Crystal  Symmetry  System  Method  Remark  Result
Ta3Ti  Fm-3m  -  DFT (LDA)  -  calculated VBM–CBM gap 0.00 eV
CsErSe₄  P4/nbm  -  MACE-MPA-0 (machine-learned potential)  not the ground state  formation enthalpy -1.18 eV/atom
InGa₂AlO₆  R3  Zn on the Al site (ZnAl), 1 out of 4  DFT-PBE  -  net spin magnetization integrated over the cell 0.998 μB; maximum spin magnetic moment on a single atom 0.087 μB
CuO  P4₂/mmc  -  DFT-PBE  -  density of states within about 0.2 eV of the Fermi energy 0.563 states/eV per atom; mean carrier speed at the Fermi energy 2.927 10⁵ m/s
NiAl  P2₁3  (001) slab, 9.3 Å thick layer  DFT-PBE  -  density of states within about 0.2 eV of the Fermi energy 0.373 states/eV per atom
BiSb3Se3Te3  Cm  sheet, 2 layers  HSE06@PBE  doubtful  VBM depth below vacuum 5.39 eV
NbRuCoAl  P4mm  (110) surface, 8.7 Å film  DFT-PBE  -  E_vac − EF 4.59 eV
GeSi3  P3m1  -  DFT-PBE  -  calculated lowest direct bandgap 0.784 eV